First-principles data

At the r²SCAN+rVV10 level, As1 Ca2 Li2 Sb1 [No. 26] shows an atomic volume of 22.4 Å^3/atom.
At the DFT (r2SCAN) level, O5 Pr4 Te1 [No. 164] shows an atomic volume of 18.7 Å^3/atom.